Calculated properties

Task: estimate the transition-state theory on RPBE//r²SCAN+rVV10 result for the reaction O-HfCl3* + OH → O-HfCl2(OH)* + Cl (ligand's substitution by a radical; following O-H* + HfCl4 → O-HfCl3* + HCl; the grafted Hf is bonded to one O and one OH of the surface) on hydroxylated α-cristobalite SiO$_{2}$(101) with 4.9 single silanols per nm² (1.63 nm² supercell) (remark: not checked against measurements; a lower path may exist; an electron probably moves on adsorption; the products lie above the transition state; the saddle may be that of another motion; the surface has already gained unpaired spins).
Answer: common logarithm of the rate constant in s⁻¹ for the adsorbed reactant to cross the barrier at 100 °C 4.4, common logarithm of the rate constant in s⁻¹ for the adsorbed reactant to cross the barrier at 200 °C 6.0, common logarithm of the rate constant in s⁻¹ for the adsorbed reactant to cross the barrier at 300 °C 7.0 and common logarithm of the rate constant in s⁻¹ for the adsorbed reactant to cross the barrier at 400 °C 7.8

Q: What does r²SCAN+rVV10 give for the reaction Si-H + H2 → Si-H + H2 of one molecule with one Si-H bond in amorphous SiC:H dielectric whose H atomic fraction is 42% (represented by Si$_{40}$C$_{44}$H$_{60}$) (one representative 1.5 Å bond, attacked Si coordinated by 1 H and 3 C, leaving H by 1 Si) (remark: the glass is a bond-switching model; an exchange, so it measures only a rearrangement of the glass)?
A: The zero-point vibrational energy correction to ΔE$_{rxn}$ (from the separated molecule and glass, by-product taken out to the gas phase) is 0.00 eV.

Q: What does r²SCAN+rVV10//rev-vdW-DF2 give for the reaction Ta(CH3)(NH)Cl2* + H* → Ta(NH)Cl2* + CH4* on N-terminated ε-TaN(10-11) (remark: this method puts whole depositions too far uphill)?
A: The energy change of the surface reaction, each species adsorbed on its own is 0.32 eV.

Q: What does PBEsol on HSE06 geometries give for interstitial W in wurtzite GaN (P63mc) (charge +3, spin 1/2, about Cs symmetry, nucleus: Ga with 3 N at 1.94 to 1.95 Å, 1 W at 2.40 Å and 5 Ga at 2.48 to 2.56 Å, part of the defect, 2.4 Å from the atom with the most spin) (remark: the isotropic part lacks core polarization)?
A: The Fermi contact term for ⁶⁹Ga is -286 MHz and the ⁶⁹Ga anisotropic hyperfine parameter b (A∥ = a + 2b) is -5.41 MHz.

Task: estimate the ωB97M-V//ωB97X-D3(BJ) result for SeOBr⁺ formation from gas-phase SeOBr$_{2}$ (e⁻ + SeOBr$_{2}$ → SeOBr⁺ + Br + 2e⁻) (remark: not checked against measurements).
Answer: thermochemical threshold E$_{th}$(0 K) 10.94 eV

Q: What does r²SCAN-D4//ωB97X-D3(BJ) give for gas-phase Ru(C$_{2}$H$_{4}$)(CO)$_{3}$ fragmentation yielding Ru(C$_{2}$H$_{4}$)(CO)$_{2}$ and CO (remark: not checked against measurements)?
A: The 0 K bond dissociation energy is 1.78 eV.

Task: estimate the harmonic transition-state theory on rev-vdW-DF2 result for the reaction CCH2CH2C* → CCH2CHC* + H* on Ru(0001) (remark: this method missed its lab check on barriers).
Answer: log10(k$_{f}$/s⁻¹) at 200 °C 8.7, log10(k$_{f}$/s⁻¹) at 300 °C 9.5, log10(k$_{f}$/s⁻¹) at 400 °C 10.0 and 300 °C reverse rate constant per site at unit coverages, log10(k/s⁻¹) 7.0

Task: estimate the RPBE on r²SCAN+rVV10 geometries result for lone vanadium atom on a free-standing one-layer 1H-WSe$_{2}$ membrane with one missing Se atom in the top face (remark: the same calculation in r2SCAN+rVV10 missed its lab check).
Answer: depth of the deepest binding site below the free-atom energy (positive if bound) 3.42 eV, transition-state energy relative to the isolated atom, for passage through the sheet -0.53 eV, energy relative to an adatom on the pristine sheet at its deepest site -2.26 eV and transition-state energy for passing through the sheet, relative to an adatom on the pristine sheet 0.63 eV

Task: estimate the transition-state theory on rev-vdW-DF2//r²SCAN+rVV10 (no better than guessing on published processes) result for the initial uptake of (1,3-cyclohexadiene)(p-cymene)ruthenium after the inhibitor (dimethylamino)trimethylsilane (100 Pa; a full layer wherever it stays) on bare Ru(0001) versus methylated amorphous SiO$_{2}$ (a model of SiOCH), with 2.8 Si-CH$_{3}$ and 1.4 OH per nm² (precursor pressure of 10 Pa) (remark: this method missed its lab check on sticking probabilities; first steps on ideal surfaces, not a film's selectivity; one patch of a glass that a learned potential made; the slab may have a lower form; this approach missed its lab check on selectivity; uptake on Ru(0001) is rough; uptake on SiOCH is rough).
Answer: log10 of the ratio of the uptake rate on Ru(0001) to that on SiOCH at 150 °C 1.6

Task: estimate the RPBE on rescaled r²SCAN geometries result for decohesion at a (111) layer of platinum atoms substituting for aluminum in Al (aluminum) (Fm$\bar{3}$m, No. 225) (3.63 Pt atoms/nm² (1 per 4 primitive surface cells), charge-neutral supercell, cleaved between atomic layers 2.30 Å apart) (remark: the same calculation in r2SCAN missed its lab check).
Answer: change in relaxed work of separation per Pt atom (bulk-to-surface segregation energy, negative if embrittling) -0.02 eV and relative change in relaxed cleavage energy compared with the pristine crystal -0.7 %

Q: What does r²SCAN + T-matrix and Boltzmann transport give for manganese replacing magnesium in MgO (magnesia) (Fm$\bar{3}$m, No. 225) (defect conc. 1E20/cm3, q = +2, 3 unpaired e⁻, excl. free-carrier scattering) (remark: this method missed its lab check on dopants that give free carriers; the defect's scattering is probably a little low; leaves out scattering by the defect's spin or reorientation)?
A: The lattice thermal conductivity suppression (1 − κ$_{L}$/κ$_{L}$,0) at 300 K is 17 % and the extra thermal resistivity at T = 300 K is 3.9 m K/kW.

Q: What does scalar-relativistic Hartree-Fock give for an isolated system of one neutral silicon atom and one neutral scandium atom (collision: head-on, energy: CM frame, electronic state: lowest found) (remark: not checked against measurements)?
A: The minimum approach distance at an energy of 1000 eV is 0.4359 angstrom and the minimum approach distance at an energy of 3000 eV is 0.2789 angstrom.

Task: estimate the harmonic transition-state theory on rev-vdW-DF2 result for the reaction Al(acac)(CH3)2* → Al(acac)(CH3)* + CH3* on Al-terminated θ-CuAl2(001) (acac: acetylacetonate) (remark: this method missed its lab check on barriers).
Answer: log10(k$_{f}$/s⁻¹) at 200 °C 7.5, log10(k$_{f}$/s⁻¹) at 300 °C 8.3, log10(k$_{f}$/s⁻¹) at 400 °C 8.9, 300 °C reverse rate constant per site at unit coverages, log10(k/s⁻¹) 6.2 and log10 of the reactive uptake coefficient per gas-surface collision at T = 300 °C 0.0

Q: What does r²SCAN+rVV10 give for a slab model of the orthorhombic Pca21 HfO$_{2}$ (001) surface (free-standing, 6 cation layers) (c-axis polarization, per 26 Å² cell: 1 extra NH$_{2}$⁻ on the positive side, 1 extra H⁺ on the negative side) (remark: not checked against measurements)?
A: The mean M–(μ_2-O) bond distance on the face with negative bound charge is 2.00 angstrom, the mean Bader charge q$_{B}$ of oxygen with 2 cation neighbours at the negatively polarised face is -1.25 e, the mean M–(μ_3-O) bond distance on the face with negative bound charge is 2.16 angstrom, the mean Bader charge q$_{B}$ of oxygen with 3 cation neighbours at the negatively polarised face is -1.35 e, the mean metal–OH distance for OH bonded to 2 metal atoms at the negative polar face is 2.16 angstrom and the average Bader charge of OH coordinated to 2 cations on the negatively polarized surface is -0.68 e.

Q: What does r²SCAN with HSE06 band edges give for ruthenium replacing gallium in CuAu-ordered Ga$_{0.5}$Al$_{0.5}$As (P$\bar{4}$m2, No. 115) (atomically ordered alloy)?
A: The zero-phonon transition energy for electron capture by the q = +1 defect is 0.97 eV, the relaxation energy for electron capture in charge state +1 is 0.16 eV, the ⟨ħω⟩ (e⁻ capture, initial q = +1) is 28 meV, the lower bound on the HR factor for electron capture at charge +1 is 5.7, the classical activation energy for non-radiative electron capture by a centre of charge +1 is 1.01 eV and the FWHM at 300 K of the luminescence from electron capture by a centre of charge +1 is 0.23 eV.

Q: What does rev-vdW-DF2 give for pseudomorphic Pt on Zr(0001) (remark: the same calculation in r2SCAN+rVV10 missed its lab check on wetting)?
A: The differential formation energy per atom of monolayer 1, unstrained bulk metal reference (wetting if negative) is -1.14 eV, the ΔE per atom for adding monolayer 2 from unstrained bulk metal is 0.96 eV, the ΔE per atom for adding monolayer 3 from unstrained bulk metal is 0.43 eV, the areal energy cost of depositing the first monolayer from the bulk metal (negative if favorable) is -2.05 J m-2 and the first-monolayer subsurface energy relative to the surface overlayer, per atom (negative if burial is favoured) is 0.03 eV.

Q: What does DFT-PBEsol give for the layered hexagonal polymorph of AlN (kept unbuckled) with lanthanum on 8.33% of all metal sites and every other basal plane left dopant-free (fully relaxed Al$_{44}$La$_{4}$N$_{48}$ supercell) (remark: not checked against measurements)?
A: The energy above the wurtzite phase is 272.9 meV per formula unit.

Task: estimate the DD-r²SCAN result for a defect pair of interstitial lithium and copper replacing zinc in wurtzite zinc(II) oxide (P6$_{3}$mc, No. 186) (lowest-energy configuration for each charge state) (remark: not checked against measurements).
Answer: lowest principal elastic dipole moment at charge +1 and E$_{F}$ = E$_{v}$ (positive sign: defect expands the lattice) 3.7 eV, middle of the three eigenvalues of the elastic dipole P, charge state q = +1, Fermi level pinned at the VBM, P > 0 for expansion 4.6 eV and maximum eigenvalue of the elastic dipole tensor P$_{ij}$ for q = +1 and E$_{F}$ = E$_{VBM}$ (positive = expansive) 7.1 eV

Q: What does ωB97M-V//ωB97X-D3(BJ) give for the dissociative (e,2e) reaction of gas-phase InF$_{2}$ leading to neutral InF and the F⁺ ion (remark: not checked against measurements)?
A: The thermochemical threshold E$_{th}$(0 K) is 19.98 eV.

Task: estimate the a collision-limit estimate on r²SCAN-D4//PBE0-D3(BJ) result for the gas-phase reaction TiCl4(OH2) → TiCl4 + H2O (remark: not checked against measurements).
Answer: upper-bound log10 k(p→∞) at 200 °C, with k in s⁻¹ 12.8

Q: What does DFT-r2SCAN give for Al–Ir vacancy pair in Al$_{3}$Ir (P6$_{3}$/mmc, No. 194) (remark: not checked against measurements; the crystal distorts easily, so it may depend on the cell; may not be converged with the cell's size)?
A: The binding energy of the complex for Al vacancy and Ir vacancy (energy released on pairing) is 0.33 eV.

Q: What does HSE06 on r²SCAN geometries give for an O atom (bonded to 3 In and 1 Ga; to 2 In and 1 Ga without the defect; 2.48 Å from the defect) at interstitial H (charge -1; as a hydroxyl; nearest metals Ga at 2.4 Å, In at 2.7 Å, Ga at 2.7 Å, In at 2.9 Å and Ga at 3.2 Å) in a-InGaZnO$_{4}$ obtained at a quenching rate of 3 K ps⁻¹ (remark: such values missed their lab check; a learned potential made the glass; it may ionize in a larger cell; metals trap two of the electrons, and in HSE06 such forms are almost never as stable as charge +1)?
A: The nuclear quadrupole coupling constant C_Q of ¹⁷O is -3.21 MHz.

Task: estimate the rev-vdW-DF2 result for the reaction Mo(acac)3* → Mo(acac)2* + acac* on Mo(110) (acac: acetylacetonate) (remark: this method puts whole depositions too far uphill).
Answer: energy change of the surface reaction, each species adsorbed on its own -1.11 eV

Q: What does HSE06-D3(BJ)//r²SCAN+rVV10 give for the reaction As (second layer) + Si (top layer) → As (top layer) + Si (second layer) (direct exchange between the top two layers; the two bonded atoms swap places directly, with no adatom or vacancy to help) on bare Si(001)-(2×1) surface, biaxial strain −1.5% (2.29 nm² supercell) (remark: not checked against measurements; its electronic state is in doubt)?
A: The activation barrier is 1.35 eV and the E$_{a}$,rev is 2.33 eV.

Task: estimate the ωB97M-V//ωB97X-D3(BJ) result for the gas-phase ion-pair formation e⁻ + Hf(OMe)4(PH3) → Hf(OMe)3(PH3)⁺ + OCH3⁻ + e⁻ (remark: not checked against measurements).
Answer: thermochemical threshold E$_{th}$(0 K) 8.02 eV

Task: estimate the scalar-relativistic ωB97M-V result for an isolated system of one neutral nitrogen atom and one neutral bismuth atom (collision: head-on, energy: CM frame, electronic state: lowest found) (remark: not checked against measurements).
Answer: minimum approach distance at an energy of 1000 eV 0.4918 angstrom and minimum approach distance at an energy of 3000 eV 0.3273 angstrom

Q: What does harmonic transition-state theory on rev-vdW-DF2 give for the reaction Ni(EtCp)* → Ni(cyclo[C(CHCH3)CHCHCHCH])* + H* on Si-terminated NiSi2(111) (remark: this method missed its lab check on barriers)?
A: The log10(k$_{f}$/s⁻¹) at 200 °C is 5.0, the log10(k$_{f}$/s⁻¹) at 300 °C is 6.5 and the log10(k$_{f}$/s⁻¹) at 400 °C is 7.6.

Task: estimate the DFT-HSE06 result for a Si atom (bonded to 3 C at 1.78 to 1.81 Å; 2.0 Å from the defect's centre; 1.1 Å into the 4H-SiC from the interface at the Si face (0001) of 4H-SiC) at an O vacancy (charge +2; 0.9 Å into the amorphous SiO2 from the interface at the Si face (0001) of 4H-SiC) in a stack of nitrided SiO2 on the polar faces of 4H-SiC (remark: one small model of the interface).
Answer: ground-state intrinsic atomic orbital charge q$_{IAO}$ of Si 1.15 e

Task: estimate the r²SCAN-D4//ωB97X-D3(BJ) result for SiF$_{2}$⁺ formation from gas-phase SiHF$_{2}$ (e⁻ + SiHF$_{2}$ → SiF$_{2}$⁺ + H + 2e⁻) (remark: not checked against measurements).
Answer: thermochemical threshold E$_{th}$(0 K) 12.44 eV

Task: estimate the DFT (LDA) result for untwisted (0°) bilayer SnS$_{2}$ in the AbC BcA registry (bottom-up stacking notation, uppercase anions) (remark: not checked against measurements).
Answer: VBM relative to the vacuum level above -6.837 eV and CB edge position vs. top vacuum level -5.660 eV

Task: estimate the r²SCAN ΔSCF result for an O atom (bonded to 3 Mo at 2.00 to 2.10 Å; 1.2 Å outside the electrode's outer plane) in a stack of Mo(110)–amorphous SiO$_{2}$–Mo(110) junction with O added at an areal density of 1.8 nm⁻² (remark: atoms' shifts narrowly missed their lab check; one small model of the interface; the stack has a lower, rebuilt form; the shift's zero is unsure by a few tenths of an eV).
Answer: oxygen 1s binding energy minus its average over the amorphous SiO$_{2}$ region 3 to 5.5 Å away from the metal -2.21 eV

Task: estimate the DFT-PBEsol result for RuAl (ruthenium aluminide) (Pm$\bar{3}$m, No. 221) ((100) biaxial tension, equal in-plane strains, zero out-of-plane normal stress) (remark: past the first instability in r2SCAN).
Answer: mean in-plane true stress σ$_{∥}$ (biaxial ε = 12%) 28.9 GPa, mean in-plane true stress σ$_{∥}$ (biaxial ε = 14%) 30.8 GPa, mean in-plane true stress σ$_{∥}$ (biaxial ε = 16%) 31.9 GPa and mean in-plane true stress σ$_{∥}$ (biaxial ε = 18%) 30.9 GPa